Simulation summary

boron substituted on an Si site at the coincidence interface of tetragonal WSi2(110) with Si-terminated 3C-polytype SiC(111), most open Si site, solute density 1/0.71 nm⁻², coincidence cell 4:9, twist 0.2°, ε(SiC) = -1.7%, -2.5%; r²SCAN (remark: not checked against measurements; an idealized interface, with no sites tried inside the SiC); segregation energy relative to a substitutional site in bulk WSi2 (negative = favorable segregation): 0.09 eV
aluminum substituting for tungsten at the (211) twin boundary in C11b WSi2, substituted for the most compressed W atom, one solute atom per 0.85 nm² of grain boundary; r²SCAN (remark: not checked against measurements); segregation energy relative to a substitutional site in bulk WSi2 (negative = favorable segregation): -0.63 eV
W-site P at the commensurate WSi2(110)/TaN(0001) heterointerface, with tetragonal WSi2 and Ta-terminated TaN of WC type, solute at an W site, 0.6 Å from the interface plane, 0.71 nm² of interface per solute atom, matching 4:9 surface unit cells, rotated 0.2°, TaN at 3.1% and 2.3% strain; r²SCAN (remark: not checked against measurements; an idealized interface, with no sites tried inside the TaN); segregation energy relative to a substitutional site in bulk WSi2 (negative = favorable segregation): -2.30 eV
aluminum on Si sites in the tetragonal WSi2(110) / N-terminated TiN(111) coincidence interface, solute coverage 1 atom per 0.71 nm², 4:9 coincidence cell, 0.2° rotation, TiN strained 1.2% and 0.4%; GGA-PBEsol (remark: not checked against measurements; an idealized interface, with no sites tried inside the TiN); solute binding energy at the most stable site relative to a substitutional site in bulk WSi2, negative if bound: -0.66 eV